With DFT (PBEsol), we obtain for VCoSi (space group Pnma) (+2.25% shear strain between [001] and [010]) a computed energy band gap of 0.00 eV. Measurements on unstrained SiC (4H, P63mc) find a band gap of 3.2 eV (300 K). With DFT (LDA), we obtain for 4H-silicon carbide (space group P63mc) ((0001) plane strained biaxially by -1.5%) a computed energy band gap of 2.05 eV. Calculations on tetragonal HfNbGe2O8 (space group I-4m2) with optB88-vdW yield a computed energy band gap of 0.00 eV. Calculations on tetragonal HfNbO4 (space group P-4m2) with revPBE yield a computed energy band gap of 0.00 eV.